First-principles data

Sc4AlN5 (R-3m), +1.2% biaxial strain in the (0001) plane by DFT (PBEsol) → unit-cell edge length a 3.146 Å, c-axis length 37.71 Å, density ρ 4.269 g/cm3, ⟨dNN⟩ 2.200 Å, distance from scandium to the closest atom in its first coordination shell 2.225 Å, distance from scandium to the furthest atom in its first coordination sphere 2.230 Å
Sr3O2S (P-3m1) by DFT (PBEsol) → density ρ 4.567 g/cm3, ⟨dNN⟩ 2.668 Å, unit-cell edge length a 3.810 Å, c-axis length 9.455 Å, mean Sr-site bond distance (CN = 6) 2.711 Å